Crystal; Symmetry; System; Functional; Workfunction [eV]
hexagonal NiZr5Sb3(21-30) slab; P63/mcm; no spin; r2SCAN; 4.01
Zr2Ni2Ag; P4/mbm; (211) surface, no spin; r2SCAN; 3.81
orthorhombic LaCa2Ge4(112) slab; Immm; -; r2SCAN; 3.57
orthorhombic MoTaB(111) slab; Cmcm; -; r2SCAN; 4.60
rhombohedral TaHgTe2(0001) slab; R-3m; -; r²SCAN+rVV10; 4.65
orthorhombic CuAsTe(010) slab; Pnma; -; PBEsol; 4.83
orthorhombic IrOs2(001) slab; Cmcm; -; r2SCAN; 5.50
TaV2C; Cmcm; (021) surface; r2SCAN; 4.35